Simulation summary

SevenNet-0 (machine-learned potential) predicts that Mn2FeAs (space group F-43m) (+1% uniaxial strain along [111]) has a mean atomic volume of 11.6 Å3/atom.